Computed values

crystal & space group & system & method & remark & surface energy per unit area [J/m2] & measured \\
\hline
theta-Al2O3 & C2/m & (110) surface, 5.7 Å film & PBE+D3(BJ) & doubtful: it includes the strain energy of another functional's geometry & 1.86 & Al2O3 (phase not stated): mean surface energy 0.905 J/m² (polycrystal) \\